Calculations on CoNiFeCu (Pmm2) (+3% biaxial strain in the (001) plane) with CHGNet 0.3.0 (machine-learned potential) yield a volume per atom of 12 A^3/atom.

Calculations on rhombohedral GaIn$_{3}$N$_{4}$ (R$\bar{3}$m, rhombohedral) (at 2.5 GPa) with TASK yield a calculated bandgap energy of 1.4 eV.

With r2SCAN meta-GGA, we obtain for hexagonal Ti$_{4}$PbZnN$_{2}$ (P$\bar{6}$m2, hexagonal) (+0.8% biaxial strain in the (0001) plane) a lattice parameter a of 3.124 Å, a c of 13.41 Å, a theoretical density of 7.208 g/cm^3, an average nearest-neighbor distance ⟨d$_{NN}$⟩ of 2.300 Å, a shortest Ti–neighbor distance in the first coordination shell of 2.093 Å and a largest Ti–ligand distance in the first coordination shell of 2.102 Å.

With CAM-B3LYP, we obtain for rhombohedral Zn$_{4}$PbS$_{3}$Se$_{2}$ (R3m, rhombohedral) a calculated E$_{g}$^dir of 4.527 eV.

With MS1, we obtain for orthorhombic WV$_{3}$CN$_{2}$ (Imm2, orthorhombic) a density of states within about 0.2 eV of the Fermi energy of 0.543 states/eV per atom.

With WC, we obtain for Ti2NbHfSi4 (Pmmm) a density of states within about 0.2 eV of the Fermi energy of 0.579 states/eV per atom.

Calculations on tetragonal Ni$_{3}$Pt$_{2}$Mo$_{3}$Mn$_{2}$ (P4/mmm, tetragonal) (-1% biaxial strain in the (110) plane) with DFT (PBEsol) yield a density of states within about 0.2 eV of the Fermi energy of 0.886 states/eV per atom, a spin polarization P close to the Fermi level of -6.72 %, a ΔE vs. the undeformed cell of 2.470 meV/atom and a mean in-plane stress (negative in compression) of -3.091 GPa.

With DFT (PBEsol), we obtain for Cs2NaMnH6 (P-3m1) (+1.5% biaxial strain in the (0001) plane) a strain component in the direction normal to (0001) of 0.124 %.